First-principles data

Compound; Space group; System; Functional; Remark; Formation energy for E_F in the middle of the band gap [eV]
Y2MoO3(SeO3)3; P-1; Cl on O's site, site 2i at 0.21 0.17 0.95, in the growth that favours it most; r²SCAN with HSE06 band edges; -; 2.05
calcium aluminum nitride (Ca3AlN3); P21/c, monoclinic; N self-interstitial, under the most favorable growth conditions for the defect; r²SCAN with HSE06 band edges; further charges may be stable; 2.08
LaInGeS4; P21, monoclinic; S vacancy, Wyckoff position 2a at (0.41, 0.52, 0.64), chemical potentials most favourable to the defect; r²SCAN+rVV10 with HSE06 band edges; further charges may be stable; 1.06
Pb3ZrTi2O9; Pmm2; Eu on Pb's site, site 1a at 0 0 0, in the growth that favours it most; r²SCAN with HSE06 band edges; -; 0.11
calcium aluminum hafnium oxide (Ca2Al2Hf2O9); Pbcn, orthorhombic; H in an interstitial position, under the most favorable growth conditions for the defect; r²SCAN with HSE06 band edges; further charges may be stable; 1.18
ordered Mg0.75Zn0.25O; Pmmm, orthorhombic; Cl-on-O substitution, 2s (0.5, 0, 0.24), growth limit minimizing the defect's ΔH_f; r²SCAN with HSE06 band edges; -; 2.56
Cu2TiTe3; C2/m; interstitial Ti, in the growth that favours it most; r²SCAN with HSE06 band edges; further charges may be stable; 1.01
periclase (magnesia); -; La-on-Mg substitution, under the most favorable growth conditions for the defect; r²SCAN with HSE06 band edges; further charges may be stable; 2.45